First-principles data

Within HISS, an O vacancy with added F near the interface of amorphous La2O3 on amorphous SiO2 (6.1 Å into the amorphous La2O3 from interface 1) (remark: one site in one model; includes a wider rearrangement of the stack; involves a charge at which the stack's own anions bond to each other; the same calculation in HSE06 missed its lab check) is found to have a (+3/+1) charge transition level above the a-La2O3 VBM of 1.80 eV.